Q: What does RPA+ on r2SCAN's orbitals give for W migration by the interstitial mechanism in InP (zinc-blende, charge +1, unpaired electrons: 1) (remark: The search reached its limit of time before it had tried every likely hop, so a lower path is likelier than usual; If the spin changes on the way, to 3 unpaired electrons, the barrier in r2SCAN could be as low as 0.95 eV; If the spin changes on the way, to 3 unpaired electrons, the barrier in HSE06 could be as low as 0.78 eV)?
A: The 3D migration barrier is 1.23 eV.

Q: What does r2SCAN with HSE06 band edges give for Be vacancy in BeAl2SiN4 (I-42m) (in the growth that favours it most)?
A: The formation energy E_f of the defect with charge +4 for a Fermi level at the top of the valence band is 3.66 eV, the formation energy E_f of the defect with charge -1 for a Fermi level at the top of the valence band is 6.74 eV and the formation energy E_f of the defect with charge -2 for a Fermi level at the top of the valence band is 9.31 eV.

Q: What does HSE06 give for β-MoO3(102) (O-terminated, with MoO beneath, from the bulk band edges)?
A: The ionization potential (IP) is 9.2 eV.
Experiment gives MoO3 (Pnma) an ionisation energy of 9.5 eV.

Task: estimate the r2SCAN+rVV10 with HSE06 band edges result for the V_Bi defect in orthorhombic Bi2O2(TeO3) (Aem2) (4c site (0.38, 0.25, 0.48), most favorable growth conditions for this defect) (remark: further charges may be stable).
Answer: formation energy E_f of the defect with charge +2 for a Fermi level at the top of the valence band 3.03 eV, formation energy E_f of the defect with charge +1 for a Fermi level at the top of the valence band 3.30 eV, formation energy E_f of the defect with charge 0 for a Fermi level at the top of the valence band 4.53 eV, formation energy E_f of the defect with charge -1 for a Fermi level at the top of the valence band 5.75 eV and formation energy E_f of the defect with charge -3 for a Fermi level at the top of the valence band 8.30 eV

Task: estimate the r2SCAN+rVV10 result for rhombohedral BaSrZn2 (R3m).
Answer: area-normalized exfoliation energy 30.7 meV/Å², E_exfol/atom 138 meV/atom, N(EF) of the monolayer 0.60 per eV per atom, vacuum level difference between the two sides of the monolayer 0.08 eV and layer height h from lowest to highest nucleus 4.03 Å

Task: estimate the HSE06 result for the Al_Ga–V_N complex in wurtzite GaN.
Answer: Eb (Fermi level at the valence band maximum, positive means attraction) -0.15 eV, Eb (Fermi level in the middle of the gap, positive means attraction) -0.34 eV, Eb (Fermi level at the conduction band minimum, positive means attraction) -0.43 eV and Eb (neutral defects, positive means attraction) -0.43 eV

Task: estimate the r²SCAN result for monoclinic NiPdSi2(10-1) (P21/m) (NiPd-terminated, with Si beneath).
Answer: displacement of surface nickel atoms away from the middle of the slab -0.17 Å and displacement of surface palladium atoms away from the middle of the slab -0.07 Å

Q: What does r²SCAN give for monoclinic Pb2Ti4O9F2(110) (C2/m) (Pb-terminated, with O beneath)?
A: The displacement of surface lead atoms away from the middle of the slab is -0.27 Å.

Task: estimate the DD-RSH-CAM result for the S_P defect in monoclinic Ca3Si8P14 (P21/c) (Wyck. 4e, frac. coords [0.41, 0.1, 0.29]) (remark: further charges may be stable).
Answer: (+1/-1) charge transition level above the VBM 1.10 eV and (+1/-1) charge transition level below the CBM 0.46 eV

Task: estimate the r2SCAN+rVV10 with HSE06 band edges result for the F_O defect in triclinic C12H12Br2CdN2O2 (P-1).
Answer: number of unpaired electrons (q = +1) 0.00, number of unpaired electrons (q = 0) 1 and number of unpaired electrons (q = -1) 0.00

Task: estimate the HSE06 result for orthorhombic TiSnO4(110) (Cmmm) (O-terminated, with Sn beneath, from the bulk band edges).
Answer: electron affinity χ 5.9 eV

Task: estimate the r²SCAN result for a neutral Ca vacancy in Ca2Ir2B (Immm) (Ca-rich).
Answer: formation energy before geometry optimization 2.17 eV and change in net magnetisation 0.0 μ_B